First-principles data

In-Ga-O in the amorphous phase (In:Ga at. ratio 1:5), O atom (bonded to 3 Ga at 1.86 to 1.99 Å), defect-free quenched configuration #3 by r²SCAN with semicore states (remark: such values missed their lab check; a learned potential made the glass) → ¹⁷O quadrupolar coupling constant C_Q 5.38 MHz
hydroxylated monoclinic HfO2(-111), with 2.3 terminal OH and 2.3 bridging OH per nm², band of the O-H stretch of OH bonded to Hf and Zr (one mode per cell) at the reacting site after the step O-H* + ZrCl4 → O-ZrCl3* + HCl, 1.3 nm² cell by DFT (PBEsol) (remark: the product may have lower forms) → mean length of the bonds involved in the stretch 0.975 Å
α-AlF3(01-12), six-coordinated site, reaction Al* + F* + CF3COOH(g) → Al(CF3COO)* + HF(g) at a top Al atom (originally bonded to 6 F), 1.92 nm² supercell by r²SCAN+rVV10 (remark: not checked against measurements) → reaction energy of the ligand's uptake -1.06 eV
clean NbN(100) surface after uptake of 10.3 H atoms/nm², removal of one surface atom as NbH(g), 0.78 nm² supercell by r²SCAN+rVV10 (remark: not checked against measurements; a rebuilt layer, which a real surface needn't reach; an upper bound) → minimum removal energy over the sites sampled, any ligands coming from the surface 7.91 eV
amorphous Al2O3/amorphous InGa3Zn2O8 heterostructure, Al atom (bonded to 5 O at 1.81 to 2.11 Å; 2.0 Å from the defect's centre; 2.5 Å into the amorphous Al2O3 from the interface) at an O vacancy (charge 0; 1.9 Å into the amorphous Al2O3 from the interface) in a stack by r²SCAN ΔSCF on HSE06 geometries (remark: atoms' shifts narrowly missed their lab check; one small model of the interface; the frozen core made Al's shifts 12% off in test molecules) → ΔEB(Al 2p) referenced to the average line position inside the a-Al2O3 layer without the defect 0.75 eV
hydroxylated m-ZrO2(-111) at a bridging OH coverage of 4.5 nm⁻², N atom (in C4H12HfN2; bonded to 2 C and Hf, and to Zr of the surface) of the adsorbed product of the step O-H* + O-Hf(NMe2)3* → (O)2Hf(NMe2)2* + HNMe2 (earlier: Hf(NMe2)4 binds at O-H and loses NMe2 as HNMe2), θ = 0.75 nm⁻² by r²SCAN on r²SCAN+rVV10 geometries (remark: the product may have lower forms) → ground-state partial charge on N from Bader analysis -1.29 e, Q_Bader of N (final state, incl. core-hole charge) -1.21 e, ΔN_Bader of the adsorbate (core-hole state minus ground state, overestimates charge transfer) 0.26
amorphous In-Ga oxide (In:Ga = 2:1), O atom (bonded to 2 In and 1 Ga at 1.85 to 2.11 Å), defect-free, quenched sample 6 by LAK on r²SCAN geometries (remark: such values missed their lab check; a learned potential made the glass) → ¹⁷O quadrupolar coupling constant C_Q 4.87 MHz
pristine RuO2(110) surface, etch step CF4(g) → CF3 (on 1 Ru) + F (on 1 Ru), where the CF3 is held only through its F, with no bond from its C to the surface (CF4 breaking its C-F bond), 1.18 nm² supercell by rev-vdW-DF2//r²SCAN+rVV10 (remark: not checked against measurements; a far lower form of the product probably exists; its electronic state is in doubt; r2SCAN+rVV10's magnetism here may be an artefact) → reaction energy relative to the separated reactants 1.13 eV
gas-phase conversion of Rh(acac)(cod) to RhH(CH3O)(acac)(cod) via oxidative addition of CH3OH, acac: acetylacetonate, cod: 1,5-cyclooctadiene by r²SCAN-D4//ωB97X-D3(BJ) (remark: the same calculation in ωB97M-V missed its lab check on transition metals' reaction enthalpies; a species has a lower, rearranged form) → heat of reaction ΔH at 298 K 66.7 kJ/mol
In-Zn-O in the amorphous phase (In:Zn at. ratio 1:3), O atom (bonded to 3 In and 1 Zn; 3.70 Å from the defect) at an O vacancy (charge 0; the missing O was bonded to 2 In and 2 Zn; nearest metals In at 1.5 Å, In at 2.0 Å, Zn at 2.5 Å, Zn at 2.9 Å and Zn at 3.0 Å) by LAK on r²SCAN geometries (remark: such values missed their lab check; a learned potential made the glass; includes a lasting rearrangement of the glass) → ¹⁷O quadrupolar coupling constant C_Q 3.94 MHz
bromine-doped In2O3 (Ia-3) containing 4.8×10²⁰ cm⁻³ of substitutional Br_O (1.04% of that sublattice), neutral dopants in a periodic supercell, undoped r2SCAN lattice parameters, without SOC by TASK on r²SCAN geometries (remark: not checked against measurements) → EF − EC (rigid-band approximation, undoped host at the same electron concentration) 0.758 eV, D(EF) for rigid bands of the pure host at matched electron density 1.1e+21 per eV per cm³
the gas-phase protolysis Ru(acac)2(CO)2 + CH3CH(CH3)OH → Ru(CH3CH(CH3)O)(acac)(CO)2 + Hacac, Hacac: acetylacetone (enol), acac: acetylacetonate by collision-limit rate theory on r²SCAN-D4//ωB97X-D3(BJ) (remark: the same calculation in ωB97M-V missed its lab check on rates; no saddle was found, and the real rate may be far lower) → log10 of an upper bound on the high-pressure-limit rate coefficient in cm³ molecule⁻¹ s⁻¹ at 100 °C -26.2, log10 of an upper bound on the high-pressure-limit rate coefficient in cm³ molecule⁻¹ s⁻¹ at 200 °C -22.5, log10 of an upper bound on the high-pressure-limit rate coefficient in cm³ molecule⁻¹ s⁻¹ at 300 °C -20.0, log10 of an upper bound on the high-pressure-limit rate coefficient in cm³ molecule⁻¹ s⁻¹ at 400 °C -18.3
amorphous In-Ga-Zn oxide (In:Ga:Zn = 4:1:1), O atom (neighbours Zn at 1.90 Å (which has 3 O), In at 2.11 Å (5 O), In at 2.14 Å (6 O), In at 2.46 Å (6 O); 2.28 Å from the defect) at an O vacancy (charge +2; the missing O was bonded to 2 In and 1 Zn; nearest metals In at 2.3 Å, Zn at 2.4 Å, In at 2.6 Å, Zn at 2.9 Å and In at 3.1 Å) by r²SCAN with half a core hole (remark: such values missed their lab check; a learned potential made the glass) → O K-edge XAS onset shift vs. the same atom in the defect-free structure 0.10 eV, shift of the intensity-weighted mean energy of the O K-edge absorption vs. the same atom with the defect absent -0.29 eV
amorphous SiO2 with 4.1 OH per nm², band of the bend of OH bonded to Si (the highest in wavenumber of 3 such; one mode per cell) at the reacting site before the step O-H* + Si(nPr)(OMe)3 → O-Si(OMe)3* + C3H8, 1.5 nm² cell by DFT (PBEsol) (remark: such values missed their lab check in r2SCAN+rVV10; one small patch, and a learned potential made the glass) → harmonic wavenumber 1176 cm⁻¹
NH3 on Se's site in free-standing monolayer 2H-WSe2 by r²SCAN+rVV10+SOC (remark: the same atoms are lower as another defect; such values missed their lab check) → (+/0) level relative to the valence band maximum 0.13 eV, (+/0) level's depth below the conduction band minimum 1.28 eV, Fermi-level position of the +1/0 charge-state transition, with the vacuum level as zero -4.96 eV, (0/−) level relative to the valence band maximum 1.42 eV, (0/−) level's depth below the conduction band minimum -0.01 eV, Fermi-level position of the 0/-1 charge-state transition, with the vacuum level as zero -3.67 eV
N substituting for O near the a-HfO2/a-InGaZn4O7 interface, at a depth of 2.9 Å in amorphous InGaZn4O7 from interface 2, with 1 Ga and 3 Zn nearest neighbors by hybrid DFT (HSE06) (remark: one site in one model; a metastable level; the glass itself may hold the carrier; includes a wider rearrangement of the stack; not converged with the cell's size; its depth differs with its charge; this method missed its lab check) → (+2/+1) charge transition level above the VBM of amorphous InGaZn4O7 2.07 eV, conduction band minimum of amorphous InGaZn4O7 minus the (+2/+1) charge transition level 0.41 eV, (+2/+1) charge transition level above the VBM of amorphous HfO2 2.09 eV, conduction band minimum of amorphous HfO2 minus the (+2/+1) charge transition level 3.46 eV, (+1/0) charge transition level above the VBM of amorphous InGaZn4O7 2.35 eV, conduction band minimum of amorphous InGaZn4O7 minus the (+1/0) charge transition level 0.13 eV
surface reaction Hf(NH3)F2_ads → Hf(NH3)F_ads + F_ads on HfN(100), Hf/N termination by r²SCAN+rVV10//rev-vdW-DF2 (remark: the same calculation in rev-vdW-DF2 missed its lab check) → activation energy from the adsorbed reactant 1.32 eV
O vacancy in the near-interface region of SiO2 on polar-face 4H-SiC, in a-SiO2 2.6 Å from interface 1, the Si-face 4H-SiC(0001)/a-SiO2 interface by TASK (remark: one site in one model; one charge is only metastable; the carrier is trapped on other atoms nearby; the same calculation in HSE06 missed its lab check) → +1/0 trap level above the valence band edge of 4H-SiC -0.26 eV
germanium, phosphorus–vacancy defect pair (P_Ge–Vac_Ge), M_tot = 1 μ_B at q = 0, M_tot = 0 μ_B at q = -1 by DD-r²SCAN (remark: the spin is unsure; depends on the cell's size; such values missed their lab check) → Franck–Condon energy EFC in final charge state 0, from the ground-state geometry of initial charge state -1 0.06 eV, Huang–Rhys factor for lattice relaxation after the charge-state change -1 → 0, evaluated in charge state 0 5.7, effective vibrational quantum ħΩ at charge 0 along the generalized coordinate Q between charge states 0 and -1 11 meV, Franck–Condon energy EFC in final charge state -1, from the ground-state geometry of initial charge state 0 0.10 eV, Huang–Rhys factor for lattice relaxation after the charge-state change 0 → -1, evaluated in charge state -1 8.0, effective vibrational quantum ħΩ at charge -1 along the generalized coordinate Q between charge states 0 and -1 13 meV
CoSi2 (Fm-3m), cleavage on the (211) plane, fluorite-type structure, cut between atomic planes 1.08 Å apart, with Co and Si outermost on both sides by RPBE on rescaled r²SCAN geometries (remark: not checked against measurements) → relaxed work of separation W_sep in the 1×1 surface cell (both surfaces combined) 3.27 J/m^2, unrelaxed work of separation (both surfaces combined) 3.54 J/m^2, critical stress σc for rigid cleavage, estimated at the r²SCAN peak-stress opening 26.7 GPa
the reaction Co(CH2CCH2)(CO)2* → Co(CH2CCH2)(CO)* + CO* on Co(0001) by rev-vdW-DF2 (remark: this method puts whole depositions too far uphill) → ΔrE for separately adsorbed species -0.26 eV
reactant complex (RC) of the oxidative addition IrCl3(g) + Si2H6(g) → Ir(SiH3)2Cl3(g), spin multiplicity 3 by PBE0-D3(BJ)//ωB97X-D3(BJ) (remark: not checked against measurements; strong spin-orbit coupling is left out) → relative enthalpy at 298 K (vs. separated reactants) -138.5 kJ/mol
reaction of Nb(CH3)3Cl2 with Si2H6 to form Nb(SiH3)(CH3)2Cl2 and SiH3CH3 in the gas phase by ωB97X-D3(BJ) → d(Nb–Si) of the new bond in the first product 2.55 Å, first-product Mayer bond order for the newly created Nb–Si bond 0.98, q_Nb (Hirshfeld, product 1) 0.66 e, newly formed Si–C bond distance in product 2 1.87 Å, Mayer bond order of the new Si-C bond in the second product 1.10, net charge on Si in the second product from Hirshfeld population analysis 0.31 e
gaseous BMe3(SMe2), name: (dimethyl sulfide)trimethylboron by ωB97M-V//ωB97X-D3(BJ) (remark: not checked against measurements) → IE_v 9.43 eV, adiabatic IE 8.43 eV